PBE gives ordered ZrGe0.5Si0.5O4 (I-4) a density of 5.459 g/cm³, a mean nearest-neighbor separation of 1.801 Å, a cell length a of 4.844 Å, a c-axis lattice parameter of 10.66 Å and a ⟨dNN⟩ (Zr site, 8-fold coordination) of 2.226 Å.
rev-vdW-DF2 predicts that CrNbSe4 (P-6m2) (remark: doubtful) has a density of 6.277 g/cm³, a mean nearest-neighbor separation of 2.523 Å, a cell length a of 3.333 Å, a c-axis lattice parameter of 12.67 Å and a ⟨dNN⟩ (Cr site, 6-fold coordination) of 2.460 Å.